Calculated properties

tetragonal TaTiCoO6 (space group P4_2nm) by r2SCAN+U shifted to the HSE06 gap -> direct absorption onset at α = 1 μm⁻¹ 3.32 eV, calculated energy difference ΔE (absorption onset minus band gap) 0.53 eV, direct absorption onset at α = 10 μm⁻¹ 3.93 eV, direct optical absorption coefficient α at λ = 589 nm 0.00 per μm, ideal solar cell efficiency for a 0.5 μm thick absorber with direct absorption only 1.9 %
monoclinic ZrSc2YN4 (space group P2/m) by r²SCAN -> ΔEf -2.1 eV atom⁻¹